Calculations on Ta4GeP3 (C2) with r²SCAN (remark: doubtful: the cell and its end members may not have kept one structure) yield a ΔE_mix vs. I41md TaGe and I41md TaP of 13.13 meV per atom.

With SevenNet-0 (machine-learned potential), we obtain for Ba2SrAl2O6 (C2/m) a mean atomic volume of 17.5 A^3/atom.